* 3C-SiC (F-43m), interstitial Co, charge -1, no free-carrier scattering, 1e20 defects/cm³: HSE06 (partly with r2SCAN force constants) + T-matrix and Boltzmann transport (remark: the same calculation in r2SCAN missed its lab check on dopants that give free carriers; the defect's scattering is probably a little low; may not be converged in the phonon mesh) decrease in the lattice contribution to the thermal conductivity at room temperature 56 %, thermal resistivity increment ΔW (300 K) 2.3 m K/kW